Computed values

## Zn$_2$SnSiAs$_4$ in #82, point defect Li$_{Zn}$, on the 2c site with fractional coordinates (0, 0.5, 0.25)
DD-RSH-CAM results
acceptor ionization energy (-1/0): 0.02 eV
(-1/0) acceptor level below the conduction band: 1.47 eV

## MnPd$_5$S in #123, (001) facet, top layer a half layer of S, then 2 Pd
r²SCAN results
half the trace of the surface stress tensor (tensile positive): 1.3 N/m

## ZnGaAlO$_4$ in #74, point defect V$_{Ga}$
r²SCAN with HSE06 band edges results
(-3/-2) triple acceptor level above the valence band: 2.98 eV
(-3/-2) triple acceptor level below the conduction band: 2.12 eV

## BaGd$_2$PdO$_5$ in #127, (100) facet, top layer Gd, then 2 O, from the bulk band edges
r²SCAN results
electron affinity: 1.45 eV

## perovskite-type Rh3ErB, neutral missing erbium atom (v_Er), Er-rich regime
r²SCAN results
defect formation energy: 6.63 eV

## CuSb$_2$F$_{12}$ in #2, (010) facet, top layer 2 F (out of 6 F), then Sb, 4 F (out of 6 F) and Cu
r²SCAN+rVV10 results
half the trace of the surface stress tensor (tensile positive): 0.2 N/m

## Mg$_2$InSbN$_4$ in #31, point defect In$_{Sb}$
HSE06 results
(+3/+4) transition level above the valence band: 0.11 eV
(+3/+4) transition level below the conduction band: 2.14 eV
(+2/+3) triple donor level above the valence band: 0.23 eV
(+2/+3) triple donor level below the conduction band: 2.01 eV
(+1/+2) double donor level above the valence band: 0.82 eV
(+1/+2) double donor level below the conduction band: 1.42 eV

## zinc-blende AlAs in F-43m, vacancy of Al next to a vacancy of As
HSE06 results
remark: v_Al can rearrange into a lower defect
pair binding energy (> 0 is attractive) for V$_{Al}^{0}$ + V$_{As}^{+2}$ ⇌ (V$_{Al}$-V$_{As}$)$^{+2}$: 2.25 eV
pair binding energy (> 0 is attractive) for V$_{Al}^{0}$ + V$_{As}^{+1}$ ⇌ (V$_{Al}$-V$_{As}$)$^{+1}$: 2.23 eV
pair binding energy (> 0 is attractive) for V$_{Al}^{-1}$ + V$_{As}^{+1}$ ⇌ (V$_{Al}$-V$_{As}$)$^{0}$: 2.42 eV
pair binding energy (> 0 is attractive) for V$_{Al}^{-3}$ + V$_{As}^{+1}$ ⇌ (V$_{Al}$-V$_{As}$)$^{-2}$: 2.45 eV

## Sc$_6$CN$_2$ in #12, (100) facet, top layer ScN, then Sc
r²SCAN results
WF: 2.69 eV

## Ag$_{0.033}$Sr$_{0.967}$O in #225, random solid solution
r²SCAN results
⟨d$_{NN}$(Sr–O)⟩: 2.57 Å
⟨d$_{NN}$(Ag–O)⟩: 2.56 Å

## Mg$_{0.5}$Cd$_{0.5}$CN$_2$ in #166, random solid solution
r²SCAN results
enthalpy of mixing: 7.9 meV/atom
Ω (regular solution model): 0.126 eV per shared site
theoretical density: 3.75 g/cc
V/V$_{Vegard}$ − 1: 0.1 %

## Zn$_4$BeS$_5$ in #119, point defect N$_{S}$, Wyckoff 4f, x = 0, y = 0.5, z = 0.04
r²SCAN with HSE06 band edges results
(0/+1) donor level above the valence band: 0.10 eV
donor ionization energy (0/+1): 3.65 eV
acceptor ionization energy (-1/0): 0.20 eV
(-1/0) acceptor level below the conduction band: 3.55 eV

## K$_3$Ta$_2$S$_{11}$ in #15, (001) facet, top layer KS (out of KS$_2$), then S (out of KS$_2$), K, 2 S, KS, Ta$_2$S$_2$, 2 S, 4 S, 2 S, Ta$_2$S$_2$, KS, 2 S, K, KS$_2$, KS$_2$ and K
r²SCAN+rVV10 results
surface energy: 0.25 J/m^2

## Ba$_2$SrB$_{18}$ in #123, (113) facet, top layer 9 B, then Ba$_2$Sr
r²SCAN results
surface energy: 1.96 J/m^2

## SrZnCr$_2$O$_8$ in #148, (11-212) facet, top layer 2 O (out of SrZnCr$_2$O$_8$), then SrZnCr$_2$O$_6$ (out of SrZnCr$_2$O$_8$) and SrZnCr$_2$O$_8$, from the bulk band edges
HSE06 results
electron affinity: 4.95 eV

## c-BN, Be$_{B}$-V$_{B}$
HSE06 results
remark: Be_B–v_B(-4) may not be converged; Be_B–v_B can rearrange into a lower defect; v_B(-3) may not be converged
pair binding energy (> 0 is attractive) for Be$_{B}^{-1}$ + V$_{B}^{-3}$ ⇌ (Be$_{B}$-V$_{B}$)$^{-4}$: -2.32 eV

## Cu$_2$ZnSnS$_4$ in #82, neutral point defect V$_{Cu}$, Cu-rich chemical potential, lattice site 2c, frac. coords. [0, 0.5, 0.25]
r²SCAN results
defect formation energy: 0.66 eV

## Ag$_2$BeSnS$_4$ in #82, point defect V$_{Sn}$, in the growth regime where the defect forms most readily
r²SCAN with HSE06 band edges results
remark: further charges may be stable
energy of formation for net charge +2 with the electron chemical potential at the VBM: 1.16 eV
energy of formation for net charge +1 with the electron chemical potential at the VBM: 1.64 eV
energy of formation for net charge 0 with the electron chemical potential at the VBM: 2.82 eV
energy of formation for net charge -1 with the electron chemical potential at the VBM: 3.86 eV
energy of formation for net charge -2 with the electron chemical potential at the VBM: 5.22 eV
energy of formation for net charge -3 with the electron chemical potential at the VBM: 7.72 eV

## AgFe(SO$_4$)$_2$ in #12, (110) facet, top layer O, then S and O, from the bulk band edges
HSE06 results
ionization energy: 9.94 eV

## Cu$_2$Cd$_{0.75}$Fe$_{0.25}$GeSe$_4$ in #121, random solid solution
r²SCAN results
mean magnitude of m$_s$(Fe) inside atomic spheres: 3.30 Bohr magnetons

## AgIr(SO4)2 in C2/m, Sr on Ag's site
DD-RSH-CAM results
remark: further charges may be stable
(0/+1) donor level above the valence band: 3.63 eV
donor ionization energy (0/+1): 2.24 eV

## K$_2$Si$_2$O$_5$ in #9, point defect V$_{K}$, 4a (0.16, 0.22, 0.6), allowed μ$_i$ giving the lowest defect ΔH$_f$
r²SCAN with HSE06 band edges results
remark: further charges may be stable
energy of formation for net charge 0 with the electron chemical potential at the VBM: 1.19 eV
energy of formation for net charge -1 with the electron chemical potential at the VBM: 3.20 eV

## Ba3Sb2O in Pbam, neutral Sb vacancy, site 4h at 0.11 0.98 0.5, Sb-rich
r²SCAN+rVV10 results
defect formation energy: 1.79 eV

## AgCuCdSiSe$_4$ in #82, point defect Mg$_{Cu}$, in the growth regime where the defect forms most readily
r²SCAN with HSE06 band edges results
defect formation energy E^f for a mid-gap Fermi level: 0.47 eV